Simulation summary

According to HISS, H_i near the a-La₂O₃/a-SiO₂ interface (2.4 Å inside a-SiO₂ from interface 1, coordinated by 1 O (q = +1) or 1 Si (q = -1)) (remark: one site in one model; a metastable level in HSE06; includes a wider rearrangement of the stack; not converged with the cell's size; the same calculation in HSE06 missed its lab check) has a trap energy ET − EV for the 0/-1 transition, with respect to the a-La₂O₃ valence band of 2.15 eV.